DFT results

DFT-PBEsol run on PtPd2Au (space group C2/m) (remark: doubtful: it relaxed to a cell whose proportions differ from the given one's by over 8%) finished: calculated band gap = 0.0 eV
DFT-PBEsol run on GaAu6Mg5 (space group No. 12), neutral Mg(Au) (next to 6 Au, 1 Ga and 7 Mg), cell size N_atoms = 24 (remark: doubtful) finished: density of states within about 0.4 eV of the Fermi level = 0.320 states/eV per atom
MS2 run on GaAl3PAs3 (space group P3m1), neutral As-on-Ga antisite, 32-atom cell, from the pure elements (remark: doubtful: it includes the strain energy of another functional's geometry) finished: defect formation energy = 2.1 eV
PET-OMat-S (machine-learned potential) run on Pt6NbTa2W3 (space group No. 12) finished: shear modulus (Hill average) = 126.8 GPa, Young's modulus (Hill average) = 326.4 GPa, highest zone-centre vibration of the computed cell = 219.5 cm⁻¹, energy of mixing from WNbPt2 and WTaPt2 in the Cmmm structure = -1.080 meV/atom, Poisson's ratio (Hill average) = 0.287, longitudinal speed of sound in a polycrystal = 4.747 km/s